First-principles data

When AlCu (space group Pm-3m) is calculated with DFT (PBEsol) (remark: doubtful: it includes the strain energy of another functional's geometry), the energy of formation is -0.16 eV per atom. In experiments on AlCu (C2/m), the formation enthalpy is -9.8 kcal/mol (298 K).

When ordered RbCl0.8I0.2 (space group P4/mmm) is calculated with DFT (PBE), the energy of formation is -1.79 eV per atom.

We ran DFT (PBEsol) on GeSiAs2O (space group Cc) and found that its energy of formation is -0.54 eV per atom.

We ran PET-OMat-S (machine-learned potential) on rock-salt cadmium(II) telluride (space group Fm-3m) and found that its energy of formation is -0.29 eV per atom. Measurements on CdTe (zincblende, F-43m) find a formation enthalpy of -22.1 kcal/mol.

When TaSbS5 (space group I4mm) is calculated with DFT (PBE), the energy of formation is -0.17 eV per atom.

We ran r²SCAN+D3(BJ) on Rb2CaH2Cl2 (space group P4/mmm) and found that its energy of formation is -1.49 eV per atom.

When Li5AuCl6 (space group C2/m) is calculated with r2SCAN meta-GGA (remark: doubtful: it includes the strain energy of another functional's geometry), the energy of formation is -1.69 eV per atom.

We ran r2SCAN meta-GGA on BaPbHf2O6 (space group P4/mmm) and found that its energy of formation is -3.29 eV per atom.

We ran r2SCAN meta-GGA on PtAu (space group R-3m) and found that its energy of formation is 0.02 eV per atom.

When InCu7O4 (space group P2/m) is calculated with DFT (PBE) (remark: doubtful), the energy of formation is -0.43 eV per atom.

When Cu6AlSn (space group Pmm2) is calculated with SCAN (remark: doubtful: it includes the strain energy of another functional's geometry), the energy of formation is -0.11 eV per atom.

We ran DFT (PBEsol) on CaBi3 (space group Pm-3m) and found that its energy of formation is -0.43 eV per atom.

When WReSe2Te2 (space group P-6m2) is calculated with rev-vdW-DF2 (remark: doubtful: it includes the strain energy of another functional's geometry), the energy of formation is -0.04 eV per atom.

We ran r2SCAN meta-GGA on InGa3AlNAs4 (space group Cm) and found that its energy of formation is -0.39 eV per atom.

We ran DFT (PBEsol) on RhNi5Cu2Al8 (space group Cmmm) and found that its energy of formation is -0.61 eV per atom.

We ran RPBE on MgZr2N3Cl (space group P4/mmm) (remark: doubtful: it includes the strain energy of another functional's geometry) and found that its energy of formation is -1.24 eV per atom.

We ran DFT (PBE) on AuAl (space group P21/m) and found that its energy of formation is -0.41 eV per atom. When AuAl (β) is measured, the formation enthalpy is -77.4 kJ/mol, or -0.401 eV/atom.

When B2NSb (space group P-6m2) is calculated with rev-vdW-DF2, the energy of formation is 1.59 eV per atom.

We ran DFT (PBEsol) on ScInAlN3 (space group P3m1) (P3m1 order with 17% unlike pairs) and found that its energy of formation is -0.98 eV per atom.

We ran DFT (PBE) on SrMn5As3 (space group Cmcm) and found that its energy of formation is -0.31 eV per atom.

When NbTiWSi6 (space group P2) is calculated with PET-OMAD-S (machine-learned potential), the energy of formation is -0.58 eV per atom.

When HfZr2TiO8 (space group P2) (P2 order with 25% unlike pairs) is calculated with SevenNet-0+D3(BJ) (machine-learned potential), the energy of formation is -3.34 eV per atom.

When Hf3VCN3 (space group I4mm) is calculated with DFT (PBE) (remark: doubtful), the energy of formation is -1.33 eV per atom.

When W2SbP2 (space group P63/mmc) is calculated with vdW-DF2 (remark: doubtful: it includes the strain energy of another functional's geometry), the energy of formation is 0.57 eV per atom.